formula	space group	system	functional	remark	smallest-magnitude principal value of the ¹¹⁹Sn hyperfine tensor [MHz]	A(¹¹⁹Sn) principal value (middle in magnitude) [MHz]	largest-magnitude ¹¹⁹Sn A-tensor principal component [MHz]
quartz (SiO2)	No. 154	Sn substituting for Si adjacent to S substituting for O (Sn(Si)–S(O)), charge -1, spin 1/2, about C1 symmetry, nucleus: Sn with 3 O at 1.98 to 2.01 Å and 1 S at 2.49 Å, part of the defect and with the most spin	hybrid DFT (HSE06)	the isotropic part lacks core polarization	-12690	-12770	-13275
cassiterite (SnO2)	-	F substituting for O adjacent to Al substituting for Sn (F(O)–Al(Sn)), charge +1, spin 1/2, about Cs symmetry, nucleus: Sn with 6 O at 2.06 to 2.07 Å, 4.62 Å from the atom with the most spin	hybrid DFT (HSE06)	the isotropic part lacks core polarization	14.3	14.4	15.5